Simulation summary

* Mg₄NbPN₆ (space group Cm): LAK hole conductivity effective mass (directional harmonic mean) 1.675 m_0
* FrKI₂ (space group R3̄m): DFT (r2SCAN) hole conductivity effective mass (directional harmonic mean) 1.238 m_0
* Ba₂Ca₂SiGeS₈ (space group Pm): AM05 hole conductivity effective mass (directional harmonic mean) 0.850 m_0
* Sn₃GeS₈ (space group C2): DFT (LDA) (remark: doubtful: it relaxed to a cell whose proportions differ from the given one's by over 8%) hole conductivity effective mass (directional harmonic mean) 0.535 m_0, isotropic shear modulus μ (Hill approximation) 13.64 GPa, modulus of elasticity (Hill average) 34.31 GPa, highest Γ-point phonon frequency of the simulation cell 389.8 cm⁻¹, mixing energy relative to GeS₂ and SnS₂ in the I4̄2d structure 0.571 meV/atom, Poisson's ratio (Voigt–Reuss–Hill average) 0.257
* Na₂SnH₆ (space group Fm3̄m): DFT (r2SCAN) hole conductivity effective mass (directional harmonic mean) 0.680 m_0
* SnGe₂O₆ (space group Ima2): DFT (PBEsol) hole conductivity effective mass (directional harmonic mean) 2.896 m_0
* MgP₂ (space group Pna2₁): DFT (LDA) hole conductivity effective mass (directional harmonic mean) 0.780 m_0
* Ba₃Ga₂O₆ (space group I4/mmm): MS1 hole conductivity effective mass (directional harmonic mean) 1.220 m_0
* Zr₃Pd₄Bi₂As₂ (space group I4̄2m): HISS hole conductivity effective mass (directional harmonic mean) 0.331 m_0, mixing energy relative to Zr₃Pd₄As₄ and Zr₃Pd₄Bi₄ in the I4̄2m structure 42.87 meV/atom
* LiIn₂AsS₂ (space group I4̄m2): DFT (PBEsol) hole conductivity effective mass (directional harmonic mean) 0.255 m_0, isotropic shear modulus μ (Hill approximation) 19.59 GPa, modulus of elasticity (Hill average) 51.05 GPa, elastic stiffness constant C11 88.53 GPa, elastic stiffness constant C12 22.32 GPa
* Bi₈Te₉S₃ (space group Pm): HSE06+D3(BJ) hole conductivity effective mass (directional harmonic mean) 0.286 m_0, mixing energy relative to Bi₂S₃ and Bi₂Te₃ in the Pnma structure 33.48 meV/atom
* Gd₂Si₂O₇ (space group C2/m): DFT (PBEsol) (remark: doubtful) hole conductivity effective mass (directional harmonic mean) 1.272 m_0